{"compound": "CaMg2Y3Te3Se3", "space_group": "Cm", "method": "MACE-MPA-0 (machine-learned potential)", "mean atomic volume [Å^3/atom]": 26.2}
{"compound": "SnS2", "space_group": "R-3m", "method": "PET-OMAD-S+D3(BJ) (machine-learned potential)", "mean atomic volume [Å^3/atom]": 21.1}
{"compound": "WPt5", "space_group": "P-62m", "system": "+3% [1-100] uniaxial strain", "method": "OFR2", "mean atomic volume [Å^3/atom]": 15.3}
{"compound": "Ba2CaAl", "space_group": "P4/mmm", "method": "r²SCAN+SOC", "mean atomic volume [Å^3/atom]": 44.8}
{"compound": "GeSi2", "space_group": "Imma", "system": "under 6 GPa pressure", "method": "Tersoff (force field)", "mean atomic volume [Å^3/atom]": 19.7}
{"compound": "Ga2AlN2P", "space_group": "Imm2", "system": "(100) biaxial strain, ε = +1%", "method": "r²SCAN+D4", "mean atomic volume [Å^3/atom]": 13.8}
{"compound": "chalcopyrite MgSiAs2", "system": "under 2 GPa pressure", "method": "PBEsol+D3(BJ)-ATM", "mean atomic volume [Å^3/atom]": 22.0}
{"compound": "Mg4S2SeTe", "space_group": "R3m", "method": "PBEsol", "mean atomic volume [Å^3/atom]": 25.9}
{"compound": "Li2BeSiTe4", "space_group": "I-4", "system": "under 6 GPa pressure", "method": "HISS", "mean atomic volume [Å^3/atom]": 23.8}
{"compound": "NiAl7", "space_group": "Fm-3m", "method": "vdW-DF-C09", "mean atomic volume [Å^3/atom]": 15.1}
{"compound": "Al4SiGe3P4", "space_group": "Cm", "method": "PET-MAD-S 1.6 (machine-learned potential)", "mean atomic volume [Å^3/atom]": 21.2}
{"compound": "Ga2S2Se", "space_group": "Cc", "system": "(001) biaxial strain, ε = -3%", "method": "LDA", "mean atomic volume [Å^3/atom]": 20.8}
{"compound": "SbS2", "space_group": "C2/m", "method": "PET-OMat-S+D3(BJ) (machine-learned potential)", "mean atomic volume [Å^3/atom]": 22.4}
{"compound": "MgZnSn2As4", "space_group": "I-4", "system": "(100) biaxial strain, ε = -1%", "method": "PET-OMat-S (machine-learned potential)", "mean atomic volume [Å^3/atom]": 27.2}
{"compound": "MgHgS2", "space_group": "P-4m2", "system": "-3% [100] uniaxial strain", "method": "r²SCAN", "mean atomic volume [Å^3/atom]": 24.0}
{"compound": "Al2AsSb", "space_group": "R-3m", "method": "SOGGA11", "mean atomic volume [Å^3/atom]": 21.1}